Calculated properties

tetragonal Al4SnSb2Se [I-42m, no. 121]; SCAN (remark: doubtful); mean electron mass: 0.18 m_e